CCSD(T) (Psi4, basis: cc-pV(T+d)Z) gives the insertion of CF2 into H3Si-F an activation barrier for insertion of 81.97 kJ mol⁻¹.
a tunnelling model on HSE06 with spin–orbit coupling gives As for Si in plane 3 (site 1, with 4 Si as neighbours) at a contact of amorphous Ti0.50(Si,Ge)0.50 on Si0.5Ge0.5, sample 23 a log₁₀(ρc in Ω·cm²) of -9.43.
PET-MAD (a learned potential) gives Ge hopping along Si³⁺-Ge(for O)-Si⁴⁺ at a Si(001)/SiO2 interface, model A (across 2: Si-O-Si 124°) a reaction energy ΔE for the diffusion step of -0.310 eV.
r²SCAN gives the carbon dopant replacing silicon at film site 2, next to 4 Ti and 4 Si atoms, in sample 3 of an amorphous Ti0.50Si0.50 contact to silicon a dopant-induced volume change ΔV of -0.189 Å^3, a residual energy (dopant removed) of 0.00048 eV and an unsigned residual change in volume following dopant removal of 0.0074 Å^3.
r²SCAN gives a Σ9(221) grain boundary in Cu with its roomy atom taken out a segregation energy per point defect of -1.10 eV, a γGB of 0.927 J/m², an excess volume per unit area of 0.341 Å and a RA product of 0.196 fΩ m².
r²SCAN (our DFT code, on VASP's structure, k points: 4, spin orbit: False) predicts that In for Si in plane 2 (site 1, with 1 Ge and 3 Si as neighbours) at a contact of amorphous Ti0.33(Si,Ge)0.67 on Si0.5Ge0.5, sample 4 has a segregation energy relative to the bulk of -0.95 eV and an n-SBH change of 0.245 eV.
r²SCAN predicts that a Σ5(310) W GB with F_i at site 1 has an excess volume per unit area of 0.698 Å and a RA product of 1.675 fΩ m².
r²SCAN (our DFT code, on a learned potential's structure, mesh ang: 24, spin orbit: True) predicts that the vacancy-containing W Σ9(114) GB (host atom missing from the site with large free volume) has a segregation energy per point defect of -3.49 eV.
r²SCAN (CP2K, on a learned potential's structure, mesh ang: 28, transmission mesh ang: 130) gives the Ru (10-13) GB decorated with C on the dilated substitutional site a RA product of 0.741 fΩ m².
r²SCAN (CP2K, on a learned potential's structure, mesh: 2) gives the Si⁰–Si²⁺–O pathway for silicon migration (entry 9, Si–Si distance of 2.36 Å and Si–O–Si angle of 138°) in model A of the interface between (001) silicon and SiO2 a formation energy with the atom's chemical potential taken in crystalline Si of 4.63 eV.
HSE06 (CP2K, on relaxed structures) gives the B migration path Si(0)-Si(+2)-O at the SiO2-on-Si(001) interface (model A, entry 20, Si-Si spacing 2.36 Å, Si-O-Si angle 139 deg) a formation energy with the atom's chemical potential taken in crystalline Si of 2.35 eV.
r²SCAN predicts that Sn_Ge at the a-Ni0.50(Si,Ge)0.50/Si0.5Ge0.5 interface (layer 1, site 3, neighbors: 1 Ni + 1 Ge + 2 Si, sample 2) has a dopant-induced volume change ΔV of 6.67 Å^3, a residual energy (dopant removed) of -0.0026 eV and an unsigned residual change in volume following dopant removal of 0.16 Å^3.